DFT results

Crystal  Space group  Case  Theory  Result
KTaTe2  P6_3/mmc  temperature: 600, bands: hse06, doping: 20  Boltzmann transport at a constant relaxation time (r2SCAN's bands fitted to HSE06's, with spin-orbit coupling)  S (p-type, 10²⁰ cm⁻³, 600 K, constant τ) 124 μV K⁻¹; inertial (conductivity) effective mass at 600 K with 10²⁰ holes/cm³ 0.41 m0; Nv*K* for holes (p = 10²⁰ cm⁻³, T = 600 K) 1.4; maximum p-type power factor at 600 K (τ = 10 fs) 11.7 μW/(cm K²); maximum p-type power factor along the best axis at 600 K (τ = 10 fs) 17.2 μW/(cm K²); p-type power factor anisotropy at 600 K (best-axis peak over worst-axis value at the same doping) 11.3
Ca2Pd3Ga  R-3m  -  r2SCAN  D_calc 6.93 g/cm3; decomposition energy (negative if stable) -33 meV atom⁻¹; cohesive energy 4.03 eV/atom; Fermi-level density of states 0.41 per eV per atom
HgCdI4  P-4m2  -  rev-vdW-DF2  atomic volume 40.8 Å³ per atom
RbTl2Cr3O12  P-3  -  HSE06  computed energy gap 3.07 eV